CaPd2O5 (P-1), interstitial He
functional: r²SCAN
change of the cell's net moment with one He atom added: 0.00 μB

YPd2Al3 (P6/mmm), interstitial He
functional: r²SCAN
change of the cell's net moment with one He atom added: 0.00 μB

Zr2AlN (P63/mmc), interstitial He
functional: r²SCAN
change of the cell's net moment with one He atom added: 0.00 μB

silver tantalate (AgTaO$_{3}$) (Pnma), He interstitial defect (He$_\text{i}$)
functional: r²SCAN
change of the cell's net moment with one He atom added: 0.00 μB

Ni$_{2}$PtGa$_{3}$ (Cmmm), He interstitial defect (He$_\text{i}$)
functional: r²SCAN
change of the cell's net moment with one He atom added: 0.00 μB

Ir$_{4}$Cu$_{2}$Ga$_{9}$ (P31m), He interstitial defect (He$_\text{i}$)
functional: r²SCAN
change of the cell's net moment with one He atom added: 0.00 μB

Sc$_{8}$C$_{2}$N$_{3}$ (C2/m), He interstitial defect (He$_\text{i}$)
functional: r²SCAN
change of the cell's net moment with one He atom added: 0.00 μB

Na2RuO3 (C2/c), interstitial He
functional: r²SCAN
change of the cell's net moment with one He atom added: 0.00 μB

Sc$_{6}$W$_{3}$Sn$_{2}$C$_{6}$ (P-31m), He interstitial defect (He$_\text{i}$)
functional: r²SCAN
change of the cell's net moment with one He atom added: 0.00 μB

Hf$_{5}$Ge$_{3}$ (P6$_{3}$/mcm), He interstitial defect (He$_\text{i}$)
functional: r²SCAN
change of the cell's net moment with one He atom added: 0.00 μB

Na3CrO4 (Pmn21), interstitial He
functional: r²SCAN
change of the cell's net moment with one He atom added: 0.00 μB

ZrCuGe$_{2}$ (P4/nmm), He interstitial defect (He$_\text{i}$)
functional: r²SCAN
change of the cell's net moment with one He atom added: 0.00 μB

Zr$_{4}$Ru$_{7}$As$_{6}$ (Im-3m), He interstitial defect (He$_\text{i}$)
functional: revTPSS
change of the cell's net moment with one He atom added: 0.00 μB

RbLaO(CO$_{3}$) (P-6m2), He interstitial defect (He$_\text{i}$)
functional: r²SCAN
change of the cell's net moment with one He atom added: 0.00 μB

orthorhombic silver aluminate, He interstitial defect (He$_\text{i}$)
functional: r²SCAN
change of the cell's net moment with one He atom added: 0.00 μB

Zr$_{3}$Ti$_{4}$N$_{8}$ (R-3m), He interstitial defect (He$_\text{i}$)
functional: r²SCAN
change of the cell's net moment with one He atom added: 0.00 μB